Within DFT-PBEsol, CsNaMnF6 (F-43m) (remark: doubtful) is found to have a CBM effective mass of 8.62 m_0. L12-ordered Cu3Ag was studied in DFT-PBEsol, where its B_0 equals 151 GPa.